First-principles data

Compound; Symmetry; System; Functional; Result
InAl2N3; I-4m2, tetragonal; -; DFT-PBEsol; "lowest zone-centre optic mode frequency (negative when imaginary) 156.6 1/cm; orientation-averaged phonon thermal conductivity at room temperature 89.14 W/m-K; lattice contribution to the thermal conductivity normal to the c axis at room temperature 108.8 W/m-K; isotopically pure lattice thermal conductivity κ_pure at room temperature, averaged over x, y and z 89.72 W/m-K"
In3Al2P4Sb; R3m, rhombohedral; cell parameters taken from In3Al2As4Sb; PET-MAD-S 1.6 (machine-learned potential); lowest zone-centre optic mode frequency (negative when imaginary) 35.97 1/cm
YHBrI; P63mc; -; PET-OMAD-S+D3(BJ) (machine-learned potential); lowest zone-centre optic mode frequency (negative when imaginary) 20.04 1/cm
Mn2C; I4/mcm, tetragonal; -; PET-OMat-S (machine-learned potential); lowest zone-centre optic mode frequency (negative when imaginary) 42.75 1/cm